First-principles data

Compound, System, Theory, Mean silicon–ring nitrogen bond length [Å], Average silicon–oxo bond length [Å], Average Si–OH bond length [Å], Number of solute–H···OH₂ hydrogen bonds to the outer waters, Number of H-bonds accepted from outer-shell waters
aqueous [SiO2(C6H4NO2)(OH)]²⁻, "tetrahedral, singlet, ligand bound by 1 ring N; ligand, in any protonation state: picolinate", B3LYP-D4/C-PCM with 12 explicit outer waters, 1.924, 1.585, 1.650, 1, 10